Relaxed structures from a DFT study of interstitial N at the threading edge (a-type) dislocation in GaN (P63mc)

They can include metastable forms and reference structures, such as a clean host or a free molecule. Learned potentials proposed many of the starting structures, and made any amorphous part.

The defect in the dipole's cell (Ga340N341, charge +3), relaxed in r2SCAN:
681
Lattice="27.1075 0 -0.0001 1.6682 27.6389 -0.0003 0 0 10.3674" pbc="T T T"
Ga 19.429 0.196 0.014
Ga 22.789 0.184 0.004
Ga 26.195 0.331 0.006
Ga 16.028 0.363 0.013
Ga 2.505 0.53 0.005
Ga 12.64 0.55 0.01
Ga 5.904 0.695 0.005
Ga 9.261 0.705 0.007
Ga 21.125 2.897 0.003
Ga 24.447 2.937 0
Ga 17.807 2.959 0.004
Ga 0.71 3.077 0.001
Ga 14.447 3.116 0.003
Ga 4.129 3.28 0
Ga 11.043 3.32 0.001
Ga 7.59 3.467 0.002
Ga 18.041 8.442 0
Ga 21.165 8.376 -0.001
Ga 22.72 11.145 0
Ga 19.649 11.183 0.003
Ga 16.617 11.332 0.001
Ga 21.194 13.909 0.006
Ga 18.182 14.071 0.007
Ga 15.203 14.295 0.002
Ga 22.73 16.601 0.007
Ga 19.73 16.764 0.018
Ga 16.777 17.054 0.014
Ga 13.781 17.249 0.008
Ga 10.737 17.374 0.001
Ga 18.438 19.796 0.045
Ga 2.955 20.038 0
Ga 15.419 19.983 0.021
Ga 6.076 20.145 0
Ga 12.336 20.112 0.009
Ga 9.213 20.168 0.003
Ga 17.313 22.657 0.026
Ga 4.354 22.832 0.002
Ga 14.079 22.809 0.014
Ga 7.61 22.906 0.003
Ga 10.846 22.897 0.007
Ga 22.77 25.034 0.018
Ga 26.221 25.185 0.006
Ga 19.256 25.263 0.031
Ga 2.56 25.429 0.005
Ga 15.883 25.431 0.02
Ga 5.926 25.582 0.004
Ga 9.242 25.636 0.006
Ga 12.548 25.581 0.01
Ga 21.309 19.283 0.102
Ga 20.469 22.557 0.093
N 21.167 8.386 1.948
N 24.299 8.406 1.946
N 18.044 8.456 1.949
N 27.41 8.523 1.943
N 14.955 8.604 1.946
N 3.339 8.738 1.935
N 11.942 8.818 1.932
N 6.171 9.141 1.888
N 9.127 9.2 1.88
N 19.661 11.214 1.943
N 22.718 11.173 1.94
N 25.768 11.259 1.937
N 16.632 11.363 1.944
N 1.66 11.47 1.934
N 13.64 11.566 1.938
N 4.598 11.77 1.919
N 10.704 11.837 1.918
N 7.643 11.924 1.912
N 21.211 13.97 1.937
N 24.227 13.99 1.93
N 18.211 14.119 1.945
N 27.201 14.21 1.932
N 15.227 14.327 1.944
N 3.071 14.455 1.93
N 12.246 14.54 1.935
N 6.109 14.626 1.928
N 9.194 14.651 1.929
N 22.743 16.725 1.921
N 19.773 16.855 1.945
N 25.646 16.951 1.927
N 1.534 17.16 1.935
N 4.568 17.343 1.938
N 13.803 17.274 1.948
N 7.655 17.416 1.938
N 10.747 17.39 1.942
N 21.367 19.562 1.941
N 24.172 19.829 1.875
N 27.069 19.844 1.933
N 2.976 20.046 1.941
N 6.082 20.15 1.945
N 9.216 20.173 1.948
N 19.436 0.143 1.983
N 22.779 0.133 1.973
N 16.044 0.316 1.977
N 26.17 0.267 1.97
N 2.49 0.484 1.968
N 12.649 0.513 1.974
N 5.897 0.667 1.973
N 9.262 0.68 1.976
N 17.814 2.925 1.969
N 21.126 2.865 1.967
N 24.439 2.9 1.965
N 0.698 3.033 1.964
N 14.453 3.081 1.968
N 4.121 3.239 1.968
N 11.046 3.282 1.971
N 7.588 3.452 1.983
N 19.519 5.629 1.959
N 22.769 5.611 1.957
N 16.256 5.723 1.96
N 26.038 5.675 1.957
N 2.253 5.826 1.96
N 12.941 5.893 1.962
N 5.671 6.099 1.972
N 9.525 6.168 1.971
N 16.808 17.088 1.955
N 18.465 19.83 1.977
N 15.432 20.002 1.962
N 12.343 20.12 1.953
N 20.575 22.449 1.99
N 17.321 22.643 1.978
N 28.179 22.645 1.959
N 4.359 22.818 1.955
N 14.08 22.799 1.968
N 7.61 22.895 1.957
N 10.847 22.887 1.961
N 22.758 24.953 2.007
N 26.174 25.086 1.986
N 19.287 25.195 1.993
N 2.539 25.382 1.966
N 15.896 25.397 1.979
N 5.916 25.554 1.966
N 9.24 25.615 1.968
N 12.553 25.557 1.972
N 23.884 21.166 2.176
N 24.773 22.051 2.269
Ga 19.457 2.022 2.599
Ga 22.787 2.011 2.596
Ga 26.15 2.132 2.592
Ga 16.094 2.167 2.601
Ga 2.454 2.329 2.596
Ga 12.704 2.36 2.601
Ga 5.888 2.526 2.601
Ga 9.289 2.543 2.602
Ga 21.138 4.721 2.593
Ga 17.863 4.779 2.594
Ga 24.417 4.753 2.591
Ga 0.628 4.877 2.591
Ga 14.552 4.923 2.593
Ga 4.02 5.076 2.597
Ga 11.167 5.124 2.597
Ga 7.577 5.316 2.635
Ga 19.581 7.474 2.593
Ga 22.74 7.455 2.592
Ga 25.896 7.516 2.591
Ga 16.444 7.566 2.593
Ga 1.91 7.652 2.591
Ga 13.351 7.716 2.593
Ga 4.94 7.865 2.592
Ga 10.354 7.924 2.589
Ga 21.177 10.217 2.593
Ga 24.269 10.237 2.591
Ga 18.098 10.292 2.594
Ga 15.063 10.445 2.592
Ga 27.337 10.356 2.589
Ga 3.236 10.575 2.584
Ga 12.072 10.654 2.585
Ga 6.159 10.934 2.583
Ga 9.156 10.981 2.581
Ga 19.664 13.034 2.596
Ga 22.723 12.985 2.592
Ga 25.779 13.076 2.588
Ga 16.649 13.196 2.595
Ga 1.667 13.301 2.583
Ga 13.664 13.403 2.589
Ga 4.638 13.576 2.585
Ga 10.692 13.641 2.587
Ga 7.66 13.718 2.585
Ga 21.207 15.765 2.598
Ga 24.261 15.779 2.593
Ga 18.207 15.936 2.605
Ga 27.232 16.026 2.581
Ga 15.235 16.162 2.598
Ga 3.111 16.268 2.587
Ga 6.135 16.437 2.588
Ga 12.239 16.36 2.593
Ga 9.196 16.464 2.589
Ga 22.779 18.483 2.592
Ga 19.799 18.646 2.639
Ga 25.702 18.735 2.582
Ga 16.866 18.918 2.615
Ga 1.546 18.97 2.591
Ga 13.842 19.102 2.602
Ga 4.568 19.164 2.591
Ga 7.659 19.238 2.591
Ga 10.763 19.215 2.594
Ga 26.746 21.584 2.635
Ga 15.63 21.824 2.612
Ga 2.8 21.861 2.581
Ga 12.431 21.949 2.599
Ga 6.017 21.976 2.589
Ga 9.227 22.002 2.593
Ga 20.92 24.28 2.648
Ga 17.51 24.474 2.62
Ga 28.017 24.472 2.592
Ga 4.283 24.649 2.593
Ga 14.174 24.634 2.605
Ga 7.596 24.731 2.595
Ga 10.88 24.725 2.598
Ga 22.772 26.904 2.603
Ga 26.171 27.01 2.582
Ga 19.355 27.053 2.614
Ga 2.501 27.226 2.594
Ga 15.96 27.241 2.606
Ga 5.902 27.4 2.596
Ga 12.587 27.405 2.601
Ga 9.25 27.463 2.598
Ga 7.667 8.435 2.712
Ga 21.846 21.251 2.724
Ga 18.809 21.627 2.656
Ga 24.497 24.236 2.654
N 24.415 4.769 4.549
N 0.624 4.905 4.548
N 19.586 7.471 4.54
N 22.739 7.456 4.539
N 25.889 7.517 4.536
N 1.894 7.647 4.529
N 16.456 7.558 4.538
N 13.377 7.701 4.531
N 4.911 7.843 4.52
N 10.396 7.894 4.517
N 7.675 8.141 4.507
N 21.176 10.211 4.534
N 24.273 10.231 4.532
N 18.095 10.278 4.535
N 27.345 10.343 4.528
N 15.062 10.427 4.533
N 3.248 10.558 4.523
N 12.069 10.635 4.524
N 6.178 10.891 4.501
N 9.146 10.941 4.497
N 19.653 13.017 4.531
N 22.726 12.978 4.528
N 25.796 13.063 4.524
N 16.64 13.178 4.535
N 1.686 13.284 4.524
N 13.654 13.384 4.532
N 4.655 13.558 4.517
N 10.681 13.621 4.519
N 7.663 13.699 4.513
N 21.191 15.735 4.52
N 24.275 15.76 4.517
N 18.206 15.924 4.541
N 27.247 16.013 4.52
N 15.234 16.147 4.541
N 3.115 16.264 4.526
N 12.233 16.346 4.533
N 6.139 16.427 4.525
N 9.193 16.453 4.527
N 22.749 18.41 4.483
N 25.637 18.732 4.5
N 1.493 18.987 4.532
N 13.854 19.093 4.548
N 4.549 19.16 4.536
N 7.654 19.234 4.537
N 10.766 19.209 4.541
N 2.773 21.869 4.541
N 6.007 21.982 4.547
N 9.229 22.007 4.55
N 26.188 27.071 4.544
N 19.459 2.032 4.563
N 22.788 2.026 4.561
N 16.1 2.183 4.563
N 26.156 2.173 4.552
N 2.455 2.364 4.558
N 12.709 2.383 4.564
N 5.889 2.548 4.569
N 9.29 2.561 4.571
N 21.139 4.73 4.551
N 17.868 4.788 4.552
N 14.563 4.937 4.553
N 4.016 5.105 4.558
N 11.176 5.145 4.56
N 7.582 5.326 4.593
N 19.833 18.635 4.553
N 16.894 18.909 4.556
N 22.041 21.221 4.595
N 18.911 21.635 4.61
N 26.613 21.676 4.595
N 15.671 21.826 4.573
N 12.446 21.953 4.557
N 24.553 24.225 4.612
N 20.957 24.255 4.61
N 17.54 24.481 4.583
N 28.021 24.507 4.554
N 14.189 24.646 4.569
N 4.278 24.668 4.556
N 7.595 24.746 4.556
N 10.885 24.738 4.56
N 22.779 26.9 4.572
N 19.369 27.056 4.578
N 2.503 27.265 4.557
N 15.97 27.258 4.57
N 5.902 27.424 4.561
N 12.591 27.423 4.567
N 9.252 27.482 4.563
Ga 19.424 0.196 5.194
Ga 22.789 0.192 5.194
Ga 16.033 0.355 5.198
Ga 26.21 0.356 5.187
Ga 2.512 0.538 5.188
Ga 12.642 0.549 5.194
Ga 5.907 0.697 5.189
Ga 9.262 0.706 5.19
Ga 21.124 2.899 5.186
Ga 24.447 2.941 5.184
Ga 17.806 2.958 5.187
Ga 0.714 3.085 5.182
Ga 14.449 3.114 5.187
Ga 4.132 3.283 5.184
Ga 11.044 3.32 5.185
Ga 7.591 3.468 5.186
Ga 19.518 5.642 5.182
Ga 22.768 5.627 5.181
Ga 16.256 5.735 5.179
Ga 26.039 5.693 5.178
Ga 2.256 5.847 5.173
Ga 12.946 5.905 5.172
Ga 5.68 6.127 5.169
Ga 9.521 6.204 5.167
Ga 18.041 8.444 5.183
Ga 21.165 8.377 5.182
Ga 24.3 8.397 5.181
Ga 27.413 8.508 5.179
Ga 14.958 8.586 5.181
Ga 3.34 8.717 5.178
Ga 11.953 8.794 5.177
Ga 6.212 9.084 5.159
Ga 9.104 9.144 5.153
Ga 22.72 11.146 5.184
Ga 19.65 11.185 5.185
Ga 25.783 11.23 5.181
Ga 16.619 11.335 5.184
Ga 1.681 11.439 5.177
Ga 13.629 11.538 5.179
Ga 4.627 11.739 5.172
Ga 10.687 11.806 5.172
Ga 7.65 11.897 5.169
Ga 21.195 13.916 5.188
Ga 24.244 13.938 5.184
Ga 18.189 14.082 5.189
Ga 27.235 14.162 5.18
Ga 15.206 14.296 5.186
Ga 3.101 14.428 5.178
Ga 12.228 14.513 5.182
Ga 6.126 14.605 5.176
Ga 9.192 14.631 5.177
Ga 22.722 16.614 5.174
Ga 19.754 16.806 5.203
Ga 25.692 16.855 5.187
Ga 1.561 17.139 5.185
Ga 16.787 17.055 5.198
Ga 13.787 17.249 5.191
Ga 4.589 17.324 5.183
Ga 7.662 17.402 5.182
Ga 10.74 17.374 5.185
Ga 21.365 19.529 5.215
Ga 18.462 19.802 5.218
Ga 27.034 19.839 5.205
Ga 2.976 20.036 5.192
Ga 15.43 19.985 5.202
Ga 6.086 20.144 5.186
Ga 12.341 20.112 5.193
Ga 9.218 20.168 5.187
Ga 17.338 22.652 5.219
Ga 28.258 22.701 5.199
Ga 4.38 22.835 5.188
Ga 14.083 22.808 5.2
Ga 7.618 22.907 5.187
Ga 10.849 22.897 5.191
Ga 22.721 25.054 5.216
Ga 19.277 25.225 5.218
Ga 26.313 25.28 5.189
Ga 2.586 25.446 5.193
Ga 15.889 25.428 5.204
Ga 5.934 25.586 5.189
Ga 9.245 25.637 5.19
Ga 12.55 25.581 5.194
Ga 24.09 19.385 5.321
Ga 20.687 22.414 5.26
Ga 25.098 22.586 5.426
N 21.123 2.873 7.15
N 24.443 2.91 7.149
N 0.711 3.051 7.147
N 19.517 5.63 7.142
N 22.768 5.614 7.141
N 16.254 5.724 7.144
N 26.041 5.679 7.141
N 2.258 5.832 7.144
N 12.942 5.891 7.146
N 21.166 8.384 7.131
N 24.3 8.405 7.129
N 18.041 8.453 7.132
N 27.412 8.522 7.126
N 14.954 8.603 7.129
N 3.341 8.74 7.118
N 11.942 8.817 7.116
N 6.171 9.142 7.071
N 9.127 9.2 7.064
N 19.656 11.203 7.126
N 22.718 11.165 7.123
N 25.771 11.253 7.12
N 16.63 11.36 7.127
N 1.662 11.47 7.118
N 13.639 11.565 7.121
N 4.598 11.773 7.103
N 10.704 11.837 7.102
N 7.643 11.925 7.096
N 21.2 13.938 7.119
N 24.232 13.968 7.114
N 18.206 14.11 7.128
N 27.206 14.207 7.118
N 15.225 14.327 7.128
N 3.071 14.46 7.114
N 12.245 14.54 7.119
N 6.109 14.627 7.112
N 9.194 14.652 7.113
N 22.719 16.627 7.09
N 19.766 16.832 7.134
N 25.657 16.935 7.117
N 16.804 17.088 7.14
N 1.531 17.17 7.121
N 4.567 17.344 7.121
N 13.801 17.275 7.132
N 7.654 17.416 7.122
N 10.746 17.391 7.125
N 21.35 19.516 7.15
N 24.032 19.656 7.141
N 27.021 19.864 7.119
N 15.434 20.001 7.144
N 2.961 20.05 7.131
N 6.077 20.149 7.13
N 12.344 20.12 7.137
N 9.216 20.173 7.132
N 28.254 22.685 7.138
N 4.375 22.821 7.141
N 7.616 22.895 7.142
N 10.854 22.886 7.146
N 26.292 25.263 7.137
N 5.924 25.559 7.149
N 19.433 0.161 7.163
N 22.788 0.155 7.164
N 16.051 0.306 7.162
N 26.203 0.321 7.151
N 2.501 0.496 7.151
N 12.653 0.509 7.159
N 5.902 0.669 7.157
N 9.265 0.679 7.159
N 17.811 2.929 7.152
N 14.455 3.077 7.152
N 4.127 3.244 7.152
N 11.048 3.281 7.155
N 7.59 3.453 7.167
N 5.674 6.101 7.155
N 9.526 6.167 7.155
N 18.462 19.824 7.155
N 20.79 22.359 7.244
N 17.379 22.627 7.177
N 14.098 22.794 7.155
N 22.765 25.031 7.172
N 19.32 25.163 7.184
N 2.565 25.408 7.151
N 15.91 25.388 7.165
N 9.244 25.615 7.152
N 12.559 25.554 7.156
N 25.016 22.55 7.303
Ga 22.731 18.373 7.748
Ga 26.75 21.661 7.748
Ga 24.597 24.441 7.714
Ga 19.452 2.03 7.783
Ga 22.786 2.027 7.78
Ga 16.096 2.162 7.783
Ga 26.166 2.163 7.781
Ga 2.461 2.338 7.781
Ga 12.706 2.357 7.784
Ga 5.891 2.528 7.785
Ga 9.291 2.542 7.786
Ga 21.136 4.725 7.777
Ga 17.86 4.781 7.777
Ga 24.418 4.761 7.776
Ga 0.634 4.888 7.776
Ga 14.553 4.921 7.776
Ga 4.023 5.08 7.781
Ga 11.168 5.123 7.78
Ga 7.579 5.317 7.819
Ga 19.58 7.473 7.777
Ga 22.74 7.456 7.776
Ga 25.898 7.518 7.775
Ga 16.442 7.565 7.777
Ga 1.913 7.655 7.775
Ga 13.351 7.715 7.776
Ga 4.941 7.867 7.776
Ga 10.353 7.924 7.773
Ga 21.175 10.213 7.777
Ga 24.271 10.234 7.775
Ga 18.094 10.287 7.778
Ga 15.061 10.444 7.775
Ga 27.34 10.354 7.773
Ga 3.238 10.576 7.768
Ga 12.071 10.654 7.769
Ga 6.159 10.936 7.767
Ga 9.156 10.981 7.765
Ga 19.654 13.018 7.779
Ga 22.723 12.976 7.775
Ga 25.785 13.068 7.772
Ga 16.644 13.192 7.777
Ga 1.669 13.301 7.768
Ga 13.662 13.403 7.773
Ga 4.638 13.58 7.769
Ga 10.691 13.642 7.771
Ga 7.66 13.719 7.769
Ga 21.188 15.725 7.781
Ga 24.268 15.759 7.767
Ga 18.198 15.929 7.78
Ga 27.231 16.03 7.771
Ga 15.233 16.163 7.78
Ga 3.106 16.276 7.772
Ga 6.134 16.438 7.772
Ga 12.237 16.361 7.777
Ga 9.195 16.464 7.773
Ga 19.801 18.636 7.783
Ga 25.61 18.764 7.77
Ga 16.87 18.922 7.794
Ga 1.506 18.987 7.779
Ga 13.844 19.103 7.783
Ga 4.556 19.165 7.775
Ga 7.656 19.238 7.775
Ga 10.763 19.215 7.778
Ga 22.265 21.096 7.788
Ga 18.932 21.609 7.781
Ga 15.663 21.82 7.785
Ga 2.815 21.87 7.784
Ga 12.441 21.948 7.781
Ga 6.023 21.977 7.776
Ga 9.232 22.002 7.777
Ga 20.981 24.227 7.8
Ga 17.535 24.461 7.795
Ga 28.041 24.509 7.784
Ga 14.183 24.631 7.787
Ga 4.292 24.655 7.779
Ga 7.6 24.732 7.779
Ga 10.884 24.724 7.782
Ga 22.764 26.93 7.793
Ga 19.369 27.035 7.785
Ga 26.216 27.092 7.792
Ga 2.515 27.247 7.782
Ga 15.966 27.233 7.788
Ga 5.907 27.404 7.78
Ga 12.59 27.403 7.784
Ga 9.253 27.464 7.782
Ga 7.667 8.436 7.896
Ga 24.668 22.379 9.42
N 23.072 21.283 9.566
N 19.458 2.033 9.748
N 22.788 2.024 9.745
N 16.1 2.186 9.745
N 26.153 2.161 9.743
N 2.453 2.36 9.744
N 12.709 2.383 9.748
N 21.14 4.729 9.735
N 17.868 4.789 9.736
N 24.415 4.767 9.734
N 0.623 4.9 9.734
N 14.563 4.938 9.736
N 4.014 5.103 9.742
N 11.175 5.145 9.744
N 19.586 7.471 9.724
N 22.739 7.456 9.723
N 25.889 7.516 9.72
N 1.894 7.646 9.714
N 16.455 7.558 9.722
N 13.377 7.701 9.714
N 4.91 7.843 9.704
N 10.395 7.893 9.7
N 7.674 8.141 9.691
N 21.176 10.21 9.719
N 24.273 10.23 9.716
N 18.094 10.277 9.719
N 27.344 10.343 9.712
N 15.06 10.425 9.717
N 3.246 10.559 9.708
N 12.068 10.635 9.708
N 6.176 10.892 9.685
N 9.145 10.942 9.681
N 19.65 13.013 9.717
N 22.726 12.976 9.712
N 25.795 13.063 9.709
N 16.634 13.174 9.718
N 1.68 13.289 9.709
N 13.651 13.384 9.715
N 4.651 13.56 9.701
N 10.679 13.621 9.702
N 7.661 13.7 9.697
N 21.19 15.729 9.714
N 24.271 15.759 9.698
N 18.186 15.912 9.719
N 27.227 16.025 9.711
N 15.227 16.147 9.724
N 3.106 16.269 9.71
N 12.229 16.346 9.717
N 6.133 16.429 9.709
N 9.19 16.453 9.711
N 22.718 18.383 9.684
N 19.773 18.616 9.719
N 25.585 18.742 9.711
N 16.881 18.911 9.741
N 1.464 18.993 9.718
N 13.848 19.093 9.731
N 4.536 19.163 9.719
N 7.647 19.236 9.72
N 10.761 19.209 9.724
N 26.542 21.662 9.709
N 15.675 21.821 9.749
N 2.731 21.876 9.743
N 5.994 21.983 9.733
N 9.225 22.008 9.734
N 12.446 21.952 9.739
N 24.529 24.286 9.704
N 27.988 24.5 9.749
N 4.268 24.666 9.741
N 7.591 24.745 9.74
N 10.884 24.737 9.744
N 2.497 27.256 9.745
N 5.9 27.422 9.746
N 12.59 27.423 9.75
N 9.251 27.481 9.747
N 5.888 2.547 9.754
N 9.29 2.561 9.755
N 7.582 5.325 9.777
N 18.941 21.612 9.761
N 20.975 24.255 9.779
N 17.544 24.478 9.765
N 14.19 24.645 9.751
N 22.769 26.899 9.768
N 26.182 27.037 9.761
N 19.37 27.067 9.753
N 15.971 27.258 9.752
Ga 24.004 19.671 10.161
Ga 6.211 9.084 10.342
Ga 9.104 9.144 10.337
Ga 19.518 5.641 10.366
Ga 22.769 5.625 10.365
Ga 16.256 5.735 10.363
Ga 26.039 5.692 10.362
Ga 2.254 5.845 10.357
Ga 12.945 5.905 10.356
Ga 5.679 6.126 10.353
Ga 9.52 6.204 10.351
Ga 24.301 8.397 10.365
Ga 27.412 8.508 10.364
Ga 14.958 8.585 10.365
Ga 3.339 8.717 10.362
Ga 11.952 8.794 10.361
Ga 25.782 11.23 10.365
Ga 1.679 11.442 10.36
Ga 13.628 11.538 10.363
Ga 4.625 11.74 10.355
Ga 10.686 11.806 10.356
Ga 7.649 11.897 10.353
Ga 24.243 13.939 10.366
Ga 27.228 14.174 10.359
Ga 3.097 14.431 10.361
Ga 12.226 14.513 10.365
Ga 6.124 14.606 10.36
Ga 9.19 14.632 10.361
Ga 25.664 16.896 10.354
Ga 1.547 17.146 10.364
Ga 4.581 17.326 10.365
Ga 7.657 17.403 10.365
Ga 26.989 19.862 10.358
Ga 28.145 22.676 10.362
